| Compound | Space group | Functional | Remark | Enthalpy of formation [eV atom⁻¹] |
|---|---|---|---|---|
| trigonal ScPd2Te3 | P-3m1 | MACE-MPA-0 (machine-learned potential) | - | -0.55 |
| hexagonal Pd6ScSi2 | P-62m | PET-MAD-S 1.6 (machine-learned potential) | - | -0.62 |
| trigonal SnGaO3 | P-31m | SevenNet-0 (machine-learned potential) | - | -1.55 |
| rhombohedral SnSi7C3Ge5 | R3m | LDA | doubtful: it includes the strain energy of another functional's geometry | 0.37 |
| Al7PAs2Sb4 | R3m | PBEsol | - | -0.21 |
| LiO2I | Cmcm | MACE-MPA-0+D3(BJ) (machine-learned potential) | - | -1.11 |
| orthorhombic SnCuNi2 | Amm2 | r2SCAN | - | -0.09 |
| hexagonal Ni7Co | P-6m2 | PBEsol | - | 0.02 |
| Mn2Co2Pd2GaAl | P-4m2 | PBEsol | - | -0.32 |
| tetragonal PbAgOBr | P4/nmm | r2SCAN | doubtful: it includes the strain energy of another functional's geometry | -0.85 |
| monoclinic ordered ScHf0.5Zr1.5Al3 | C2 | PBEsol | doubtful: it relaxed to a cell whose proportions differ from the given one's by over 8% | -0.44 |
| U2Fe3Sn | P63/mmc | r2SCAN | doubtful: it includes the strain energy of another functional's geometry | 0.05 |
| monoclinic ordered CsK0.5Rb0.5Te3 | Cm | MS0 | - | -0.84 |
| rhombohedral CoFe3VZr | R3m | r2SCAN | doubtful: it includes the strain energy of another functional's geometry | 0.00 |
| cubic SrMg | Pm-3m | RPA@r2SCAN | - | -0.06 |
| orthorhombic Cu2Ta | Fmmm | MACE-MPA-0 (machine-learned potential) | - | 0.08 |
| rhombohedral ordered In0.375Al0.625Sb0.875As0.125 | R3m | PET-MAD-S 1.6+D3(BJ) (machine-learned potential) | - | -0.22 |
| rhombohedral V6CSb | R-3 | MACE-MPA-0 (machine-learned potential) | - | -0.16 |
| trigonal MoTiSnS6 | P3m1 | rVV10 | - | -0.82 |
| NbMo3Se5Te3 | P3m1 | r2SCAN+D3(BJ) | - | -0.61 |
| tetragonal Ga5CoU | P4/mmm | HSE06 | - | -0.28 |
| Sn6S5 | C2/m | TM | doubtful: it includes the strain energy of another functional's geometry | -0.41 |
| hexagonal Al3Cu2IrSc3 | P-62m | r2SCAN | - | -0.66 |
| tetragonal Cu2YGeP | I4mm | r2SCAN | - | -0.62 |